formula  space group  functional  net spin moment [μB/atom]
Al$_2$Cu$_3$Ba  Cmcm  DFT-r2SCAN  0.00
Ga$_2$RhFe$_4$  R$\bar{3}$m  DFT-r2SCAN  0.00
AlB2-type YB2  P6/mmm  DFT-r2SCAN  0.00
barium tetratitanate (BaTi$_4$O$_9$)  Pmmn  DFT-r2SCAN  0.00